Crystal & Symmetry & System & Method & Remark & Result \\
\hline
ZnInGaO4 & R3m & Si on In's site, in the growth that favours it most, with chemical potentials relative to the elements of -3.15 eV for Si and -0.02 eV for In & r2SCAN with HSE06 band edges + a hydrogenic model with r2SCAN's band mass & not checked against measurements & formation energy at the VBM for charge state 0 2.13 eV \\
hydroxylated (101) surface of α-cristobalite SiO$_2$, 4.9 OH nm⁻², all single silanols & - & reaction O-Hf(C5H5)(NMe2)2* + O3 → O-Hf(C5H5)(NMe2)(NMeCH2-OOOH)* (oxidant's insertion; following O-H* + HfCp(NMe2)3 → O-Hf(C5H5)(NMe2)2* + HNMe2; the grafted Hf is bonded to one O of the surface), surface supercell of 1.63 nm² & r2SCAN+rVV10 & not checked against measurements; a barrierless path may exist; a higher saddle may lie on the way; a lower path may exist; one determinant describes ozone poorly & ΔE‡ measured from the infinitely separated reactants -0.72 eV; barrier for the reverse reaction 2.00 eV \\